compound	space group	case	method	remark	result
baddeleyite-type HfO$_{2}$	-	vanadium substitutional on Hf, M$_{tot}$ = 1 μ_B at q = 0, M$_{tot}$ = 2 μ_B at q = -1	HISS	the host also self-traps holes; such values missed their lab check	PL band width W(0 K) for hole capture by the -1 state 0.54 eV
4H-SiC	P63mc	Be on C's site, on the quasi-cubic site of C, net spin 2 μB at charge 0 and 1 μB at charge -1	HISS	the same atoms are lower as another defect; the spin is unsure; such values missed their lab check	emission FWHM at 0 K for electron capture in charge state 0 0.42 eV; PL band width W(0 K) for hole capture by the -1 state 0.42 eV
diamond cubic Si	Fd-3m	Sn on Si's site next to a vacancy of Si, net spin 1 μB at charge -1 and 0 μB at charge -2	DD-r²SCAN	it has rearranged away from the named sites; such values missed their lab check	emission FWHM at 0 K for electron capture in charge state -1 0.09 eV; PL band width W(0 K) for hole capture by the -2 state 0.08 eV
wurtzite GaN	P6$_{3}$mc, hexagonal	Ru substitutional on Ga, M$_{tot}$ = 0 μ_B at q = +1, M$_{tot}$ = 1 μ_B at q = 0	hybrid DFT (HSE06)	such values missed their lab check	PL band width W(0 K) for hole capture by the 0 state 0.44 eV
beta-Si3N4	P63/m	Zr on Si's site, net spin 0 μB at charge 0 and 1 μB at charge -1	HISS	such values missed their lab check	emission FWHM at 0 K for electron capture in charge state 0 0.52 eV; PL band width W(0 K) for hole capture by the -1 state 0.57 eV
α-Al$_{2}$O$_{3}$	-	Se substitutional on O, M$_{tot}$ = 0 μ_B at q = +4, M$_{tot}$ = 1 μ_B at q = +3	hybrid DFT (HSE06)	it has rearranged away from the named sites; one charge is never the lowest (negative U); an unsure charge correction; such values missed their lab check	emission FWHM at 0 K for electron capture in charge state +4 0.68 eV; PL band width W(0 K) for hole capture by the +3 state 0.74 eV